First-principles data

LAK on r2SCAN geometries gives an O atom (bonded to 3 Ga; 3.90 Å from the defect) at an O vacancy (charge +2; the missing O was bonded to 3 Ga; nearest metals Ga at 2.7 Å, Ga at 2.7 Å, Ga at 3.3 Å, Zn at 3.3 Å and Ga at 3.3 Å) in amorphous Ga-Zn-O with Ga:Zn = 2:1 (remark: such values missed their lab check; a learned potential made the glass) a nuclear quadrupole coupling constant C_Q of ¹⁷O of 5.47 MHz.

LAK on r2SCAN geometries gives an O atom (bonded to 1 In and 3 Zn; 3.87 Å from the defect) at interstitial H (charge -1; as a hydroxyl; nearest metals Zn at 2.4 Å, Zn at 2.4 Å, In at 2.6 Å, In at 2.7 Å and Zn at 2.7 Å) in amorphous In-Zn-O with In:Zn = 1:2 (remark: such values missed their lab check; a learned potential made the glass; it may ionize in a larger cell; metals trap two of the electrons, and in HSE06 such forms are almost never as stable as charge +1; includes a lasting rearrangement of the glass) a nuclear quadrupole coupling constant C_Q of ¹⁷O of -3.80 MHz.

r²SCAN predicts that an O atom (bonded to 3 Ga; 3.70 Å from the defect) at an O vacancy (charge 0; the missing O was bonded to 3 Ga; nearest metals Ga at 1.2 Å, Ga at 1.7 Å, Ga at 2.6 Å, Ga at 3.1 Å and Ga at 3.1 Å) in amorphous Ga-Zn-O with Ga:Zn = 5:1 (remark: such values missed their lab check; a learned potential made the glass; includes a lasting rearrangement of the glass) has a nuclear quadrupole coupling constant C_Q of ¹⁷O of 4.36 MHz and an asymmetry parameter of the nuclear quadrupole interaction of 0.61.

LAK on r2SCAN geometries gives an O atom (neighbours Ga at 1.83 Å (which has 4 O), Ga at 1.90 Å (4 O), Zn at 2.00 Å (4 O); 2.4 Å from the defect) at an O vacancy (charge +2; the missing O was bonded to 2 Ga and 1 Zn; nearest metals Ga at 2.3 Å, Zn at 2.4 Å, Ga at 2.6 Å, Ga at 3.5 Å and Ga at 3.6 Å) in amorphous mixed oxide of indium, gallium and zinc in the atomic proportions 1:4:1 (remark: such values missed their lab check; a learned potential made the glass) a nuclear quadrupole coupling constant C_Q of ¹⁷O of 4.78 MHz and an asymmetry parameter of the nuclear quadrupole interaction of 0.78.

HSE06 on r2SCAN geometries gives an O atom (bonded to 1 Ga and 2 Zn; 2.93 Å from the defect) at an O vacancy holding two H (charge +2; as one H on metal and a hydroxyl; the missing O was bonded to 1 In, 1 Ga and 1 Zn; nearest metals Zn at 1.9 Å, Ga at 2.1 Å, In at 2.9 Å, Ga at 3.3 Å and Ga at 3.3 Å) in amorphous mixed oxide of indium, gallium and zinc in the atomic proportions 1:2:1 (remark: such values missed their lab check; a learned potential made the glass) a nuclear quadrupole coupling constant C_Q of ¹⁷O of 5.05 MHz.

LAK on r2SCAN geometries predicts that an O atom (bonded to 1 In, 1 Ga and 2 Zn; 2.85 Å from the defect) at an O vacancy holding one H (charge +1; as H on metal; the missing O was bonded to 2 In and 1 Ga; nearest metals In at 1.9 Å, In at 2.1 Å, Ga at 2.8 Å, Zn at 3.3 Å and Ga at 3.4 Å) in amorphous mixed oxide of indium, gallium and zinc in the atomic proportions 1:3:2 (remark: such values missed their lab check; a learned potential made the glass) has a nuclear quadrupole coupling constant C_Q of ¹⁷O of -1.96 MHz.

LAK on r2SCAN geometries gives an O atom (bonded to 1 Ga and 2 Zn; to 1 Ga and 3 Zn without the defect; 2.84 Å from the defect) at an O vacancy (charge 0; the missing O was bonded to 1 Ga and 3 Zn; nearest metals Zn at 1.6 Å, Ga at 1.6 Å, Zn at 2.4 Å, Zn at 2.4 Å and Ga at 3.2 Å) in amorphous Ga-Zn-O with Ga:Zn = 1:5 (remark: such values missed their lab check; a learned potential made the glass) a nuclear quadrupole coupling constant C_Q of ¹⁷O of 5.18 MHz.

LAK on r2SCAN geometries predicts that an O atom (bonded to 2 In and 1 Ga at 1.81 to 2.23 Å) in amorphous mixed oxide of indium, gallium and zinc in the atomic proportions 3:2:1 (sample 3, generated by quenching, no defect introduced) (remark: such values missed their lab check; a learned potential made the glass) has a nuclear quadrupole coupling constant C_Q of ¹⁷O of 3.88 MHz.

LAK on r2SCAN geometries gives an O atom (bonded to 1 In, 1 Ga and 2 Zn; 2.54 Å from the defect) at an O vacancy holding one H (charge -1; as H on metal; the missing O was bonded to 1 In, 1 Ga and 1 Zn; nearest metals Ga at 1.5 Å, Zn at 1.9 Å, In at 2.0 Å, Zn at 3.4 Å and Zn at 3.7 Å) in amorphous mixed oxide of indium, gallium and zinc in the atomic proportions 2:1:2 (remark: such values missed their lab check; a learned potential made the glass; it may ionize in a larger cell; metals trap two of the electrons, and in HSE06 such forms are almost never as stable as charge +1) a nuclear quadrupole coupling constant C_Q of ¹⁷O of 3.10 MHz.

r2SCAN with semicore states gives an O atom (bonded to 1 Ga and 2 Zn at 1.81 to 1.98 Å) in amorphous Ga-Zn-O with Ga:Zn = 1:2 (sample 3, generated by quenching, no defect introduced) (remark: such values missed their lab check; a learned potential made the glass; the sign means little, as η is near 1) a nuclear quadrupole coupling constant C_Q of ¹⁷O of 4.81 MHz.

LAK on r2SCAN geometries predicts that an O atom (bonded to 2 In and 2 Zn at 1.94 to 2.30 Å) in amorphous In-Zn-O with In:Zn = 1:1 (sample 6, generated by quenching, no defect introduced) (remark: such values missed their lab check; a learned potential made the glass) has a nuclear quadrupole coupling constant C_Q of ¹⁷O of 1.50 MHz.

LAK on r2SCAN geometries gives an O atom (bonded to 2 Ga; to 3 Ga without the defect; 3.68 Å from the defect) at an O vacancy (charge 0; the missing O was bonded to 3 Ga; nearest metals Ga at 1.4 Å, Ga at 1.5 Å, Ga at 2.3 Å, Ga at 3.3 Å and Ga at 3.3 Å) in Ga2O3 in the amorphous phase (remark: such values missed their lab check; a learned potential made the glass) a nuclear quadrupole coupling constant C_Q of ¹⁷O of -4.59 MHz.

LAK on r2SCAN geometries predicts that an O atom (bonded to 4 Zn; 3.31 Å from the defect) at interstitial H (charge +1; as a hydroxyl; nearest metals Zn at 2.3 Å, Zn at 2.5 Å, In at 2.6 Å, In at 2.9 Å and Zn at 2.9 Å) in amorphous In-Zn oxide (In:Zn = 1:3) (remark: such values missed their lab check; a learned potential made the glass; includes a lasting rearrangement of the glass) has a nuclear quadrupole coupling constant C_Q of ¹⁷O of -2.78 MHz.

HSE06 on r2SCAN geometries gives an O atom (bonded to 2 In and 2 Zn; 2.46 Å from the defect) at an O vacancy with one H 2.2 Å away (charge -1; as H on metal; the missing O was bonded to 1 Ga and 2 Zn; the metals nearest to the vacant site are In at 1.6 Å, In at 1.8 Å, Ga at 2.5 Å, Zn at 2.6 Å and Zn at 3.2 Å) in amorphous In-Ga-Zn oxide (In:Ga:Zn = 2:1:3) (remark: such values missed their lab check; a learned potential made the glass; the structure isn't a minimum in HSE06; metals trap two of the electrons, and in HSE06 such forms are almost never as stable as charge +1; includes a lasting rearrangement of the glass) a nuclear quadrupole coupling constant C_Q of ¹⁷O of 1.09 MHz.

LAK on r2SCAN geometries gives an O atom (bonded to 2 In and 1 Ga; 2.71 Å from the defect) at an O vacancy (charge 0; the missing O was bonded to 4 In; nearest metals In at 1.7 Å, In at 1.9 Å, In at 2.3 Å, In at 2.4 Å and Ga at 3.5 Å) in amorphous In-Ga-O with In:Ga = 2:1 (remark: such values missed their lab check; a learned potential made the glass; it may ionize in a larger cell) a nuclear quadrupole coupling constant C_Q of ¹⁷O of 4.76 MHz.

r²SCAN gives an O atom (bonded to 2 In and 2 Zn; 3.64 Å from the defect) at interstitial H (charge -1; as a hydroxyl; nearest metals Zn at 2.4 Å, In at 2.6 Å, In at 2.7 Å, Ga at 2.9 Å and Zn at 2.9 Å) in amorphous mixed oxide of indium, gallium and zinc in the atomic proportions 1:1:2 (remark: such values missed their lab check; a learned potential made the glass; it may ionize in a larger cell; metals trap two of the electrons, and in HSE06 such forms are almost never as stable as charge +1; includes a lasting rearrangement of the glass; the sign means little, as η is near 1) a nuclear quadrupole coupling constant C_Q of ¹⁷O of 1.48 MHz and an asymmetry parameter of the nuclear quadrupole interaction of 0.98.

LAK on r2SCAN geometries predicts that an O atom (bonded to 4 In; 3.69 Å from the defect) at interstitial H (charge +1; as a hydroxyl; nearest metals In at 2.6 Å, In at 2.7 Å, In at 2.8 Å, In at 2.9 Å and In at 2.9 Å) in amorphous In2O3 (remark: such values missed their lab check; a learned potential made the glass) has a nuclear quadrupole coupling constant C_Q of ¹⁷O of -2.01 MHz.

HSE06 on r2SCAN geometries gives an O atom (bonded to 1 In, 1 Ga and 1 Zn; 3.95 Å from the defect) at interstitial H (charge -1; as a hydroxyl; nearest metals Zn at 2.4 Å, Ga at 2.6 Å, Zn at 2.6 Å, Ga at 2.7 Å and Zn at 2.8 Å) in amorphous mixed oxide of indium, gallium and zinc in the atomic proportions 1:1:4 (remark: such values missed their lab check; a learned potential made the glass; the structure isn't a minimum in HSE06; it may ionize in a larger cell; metals trap two of the electrons, and in HSE06 such forms are almost never as stable as charge +1; includes a lasting rearrangement of the glass) a nuclear quadrupole coupling constant C_Q of ¹⁷O of 3.89 MHz.

LAK on r2SCAN geometries predicts that an O atom (bonded to 1 Ga and 3 Zn; 4.00 Å from the defect) at an O vacancy (charge +2; the missing O was bonded to 2 Ga and 2 Zn; nearest metals Ga at 2.2 Å, Zn at 2.4 Å, Zn at 2.5 Å, Ga at 2.6 Å and Ga at 3.2 Å) in amorphous Ga-Zn oxide (Ga:Zn = 1:1) (remark: such values missed their lab check; a learned potential made the glass) has a nuclear quadrupole coupling constant C_Q of ¹⁷O of 2.51 MHz.

HSE06 on r2SCAN geometries gives an O atom (bonded to 1 In and 2 Ga; 3.76 Å from the defect) at interstitial H (charge -1; as a hydroxyl; nearest metals Zn at 2.2 Å, In at 2.4 Å, In at 2.6 Å, In at 2.8 Å and Ga at 3.3 Å) in amorphous In-Ga-Zn oxide (In:Ga:Zn = 2:3:1) (remark: such values missed their lab check; a learned potential made the glass; metals trap two of the electrons, and in HSE06 such forms are almost never as stable as charge +1) a nuclear quadrupole coupling constant C_Q of ¹⁷O of 5.29 MHz.

HSE06 on r2SCAN geometries gives an O atom (bonded to 3 In and 1 Zn; 2.77 Å from the defect) at an O vacancy (charge +2; the missing O was bonded to 2 In, 1 Ga and 1 Zn; nearest metals Zn at 2.2 Å, Ga at 2.3 Å, In at 2.5 Å, In at 2.5 Å and Ga at 3.2 Å) in amorphous mixed oxide of indium, gallium and zinc in the atomic proportions 4:1:1 (remark: such values missed their lab check; a learned potential made the glass; includes a lasting rearrangement of the glass) a nuclear quadrupole coupling constant C_Q of ¹⁷O of 3.71 MHz.

r2SCAN with semicore states gives an O atom (bonded to 3 In and 1 Ga at 2.00 to 2.29 Å) in amorphous mixed oxide of indium, gallium and zinc in the atomic proportions 3:1:1 (sample 5, generated by quenching, no defect introduced) (remark: such values missed their lab check; a learned potential made the glass) a nuclear quadrupole coupling constant C_Q of ¹⁷O of 1.79 MHz.

LAK on r2SCAN geometries gives an O atom (bonded to 1 Ga and 3 Zn at 1.82 to 2.09 Å) in amorphous mixed oxide of indium, gallium and zinc in the atomic proportions 5:1:6 (sample 7, generated by quenching, no defect introduced) (remark: such values missed their lab check; a learned potential made the glass) a nuclear quadrupole coupling constant C_Q of ¹⁷O of -3.45 MHz.

LAK on r2SCAN geometries predicts that an O atom (bonded to 2 Ga and 1 Zn; 3.29 Å from the defect) at an O vacancy holding one H (charge +1; as H on metal; the missing O was bonded to 2 Ga and 2 Zn; nearest metals Zn at 1.8 Å, Ga at 1.9 Å, Ga at 2.4 Å, Zn at 2.4 Å and Ga at 3.5 Å) in amorphous mixed oxide of indium, gallium and zinc in the atomic proportions 1:3:6 (remark: such values missed their lab check; a learned potential made the glass) has a nuclear quadrupole coupling constant C_Q of ¹⁷O of 4.34 MHz.

r²SCAN predicts that an O atom (neighbours Ga at 1.90 Å (which has 3 O), In at 2.10 Å (6 O), In at 2.17 Å (6 O); 2.13 Å from the defect) at an O vacancy (charge 0; the missing O was bonded to 1 In and 2 Ga; nearest metals Ga at 1.5 Å, Ga at 1.7 Å, In at 2.3 Å, In at 3.5 Å and In at 3.6 Å) in amorphous In-Ga-O with In:Ga = 1:1 (remark: such values missed their lab check; a learned potential made the glass) has a nuclear quadrupole coupling constant C_Q of ¹⁷O of 4.51 MHz and an asymmetry parameter of the nuclear quadrupole interaction of 0.66.

r²SCAN gives an O atom (bonded to 2 In and 1 Ga; 3.27 Å from the defect) at an O vacancy (charge 0; the missing O was bonded to 1 In and 2 Ga; nearest metals Ga at 1.2 Å, In at 2.2 Å, Ga at 2.6 Å, Ga at 2.8 Å and Ga at 3.5 Å) in amorphous In-Ga oxide (In:Ga = 1:2) (remark: such values missed their lab check; a learned potential made the glass; the sign means little, as η is near 1) a nuclear quadrupole coupling constant C_Q of ¹⁷O of 4.19 MHz and an asymmetry parameter of the nuclear quadrupole interaction of 1.

r²SCAN gives an O atom (bonded to 4 Zn; 3.70 Å from the defect) at an O vacancy with one H 2.3 Å away (charge -1; as H on metal; the missing O was bonded to 1 In and 4 Zn; the metals nearest to the vacant site are Zn at 1.5 Å, Zn at 1.7 Å, Zn at 2.0 Å, Zn at 2.4 Å and In at 2.4 Å) in amorphous In-Zn-O with In:Zn = 1:5 (remark: such values missed their lab check; a learned potential made the glass; it may ionize in a larger cell; metals trap two of the electrons, and in HSE06 such forms are almost never as stable as charge +1; the sign means little, as η is near 1) a nuclear quadrupole coupling constant C_Q of ¹⁷O of 1.77 MHz and an asymmetry parameter of the nuclear quadrupole interaction of 0.93.

r²SCAN predicts that an O atom (bonded to 2 Ga; to 1 In and 2 Ga without the defect; 3.68 Å from the defect) at interstitial H (charge +1; as a hydroxyl; nearest metals Ga at 2.4 Å, Ga at 2.5 Å, Ga at 2.7 Å, Ga at 2.7 Å and In at 3.5 Å) in amorphous In-Ga-O with In:Ga = 1:5 (remark: such values missed their lab check; a learned potential made the glass; includes a lasting rearrangement of the glass; the sign means little, as η is near 1) has a nuclear quadrupole coupling constant C_Q of ¹⁷O of -4.97 MHz and an asymmetry parameter of the nuclear quadrupole interaction of 0.94.

r2SCAN with semicore states gives an O atom (bonded to 3 In at 2.04 to 2.09 Å) in amorphous In-Ga-O with In:Ga = 3:1 (sample 6, generated by quenching, no defect introduced) (remark: such values missed their lab check; a learned potential made the glass) a nuclear quadrupole coupling constant C_Q of ¹⁷O of 4.34 MHz.

HSE06 on r2SCAN geometries gives an O atom (bonded to 3 In; 3.70 Å from the defect) at interstitial H (charge +1; as a hydroxyl; nearest metals Zn at 2.4 Å, In at 2.7 Å, In at 2.8 Å, In at 3.0 Å and In at 3.5 Å) in amorphous In-Zn-O with In:Zn = 5:1 (remark: such values missed their lab check; a learned potential made the glass) a nuclear quadrupole coupling constant C_Q of ¹⁷O of 4.80 MHz.